First-principles data

Q: What does r2SCAN meta-GGA give for self-diffusion along a symmetrical (10-11)[1-210] tilt grain boundary in hexagonal close-packed ruthenium (remark: this method missed its lab check)?
A: The vacancy formation energy of Ru is 1.97 eV and the E^f<sub>SIA</sub> (Ru) is 5.55 eV.